Simulation summary

Crystal & Symmetry & System & Method & Remark & net magnetic moment of the simulation cell (spin only) [Bohr magnetons] & Maximum local spin moment [Bohr magnetons] \\
\hline
YVO3 & Pnma & Ba substituting for Y, 12.5% Ba & DFT-r2SCAN & - & 15 & 1.559 \\
In$_{3}$Ga$_{3}$AlAs$_{7}$ & No. 8 & Fe-on-Ga substitution (site 2 of 3), substituted fraction x = 1/9 & DFT-PBEsol & doubtful: the moment doesn't fit the electron count, so bands are partly filled on this k-mesh & 4.218 & 3.065 \\